First-principles data

F-covered α-cristobalite SiO$_2$(101) (F coverage = 4.9 nm⁻²), C atom (bonded to H, O and 2 C) of intact adsorbed AlMe2(OiPr), surface coverage 0.61 nm⁻² by PBEsol ΔSCF on r2SCAN+rVV10 geometries (remark: its lab check passed, but had no case like this) → BE(C 1s) relative to E$_{vac}$ of the surface prior to adsorption (single-line experimental calibration) 293.22 eV
3C-carborundum (space group #216), interstitial H atom neighboring a P substitutional on Si, 3C polytype, charge 0, C3v symmetry, local vibrational mode: the 3rd highest of 4 found about its light atoms, mostly of atoms other than the defect's H and P, 2-fold degenerate, in a phonon gap by RPBE at r2SCAN's lattice (remark: its lab check passed, but had no case like this; the defect has a further local mode, which wasn't calculated) → vibrational frequency in the harmonic approximation 712 cm⁻¹
bare, unpassivated (100) TiN, surface Ti atom (bonded to 5 N, and to O of the adsorbate; 0.1 Å below the adsorbate-free surface's top heavy atom; one of 3 alike) beside intact adsorbed Si(OEt)4, surface coverage 0.86 nm⁻² by r2SCAN ΔSCF on r2SCAN+rVV10 geometries (remark: its lab check passed, but had no case like this) → Ti 2p3/2 relative binding energy (substrate line set to zero) 0.16 eV, initial-state Ti 2p3/2 chemical shift referenced to the substrate signal 0.23 eV, core-hole screening contribution to the Ti 2p3/2 BE shift relative to the substrate signal -0.07 eV
alpha-quartz germanium(IV) oxide, N substitutional on O neighboring an Al substitutional on Ge, charge +1, C1 symmetry, atom: the defect's N, with 1 O, 1 Ge and 1 Al as neighbours by r2SCAN → Einstein frequency along the stiffest axis (all other atoms fixed) 918 cm⁻¹, second-highest vibrational wavenumber from the single-atom partial Hessian (all other atoms frozen) 645 cm⁻¹, Einstein-oscillator wavenumber ν̃_E for one atom vibrating along its axis of smallest force constant in an otherwise rigid lattice 365 cm⁻¹